First-principles data

Crystal	Symmetry	Functional	Remark	Mixing enthalpy with respect to C2/c NaVO3 and C2/c LiVO3 [meV atom⁻¹]
monoclinic V2LiNaO6	C2/c	WC	doubtful: it includes the strain energy of another functional's geometry	-5.017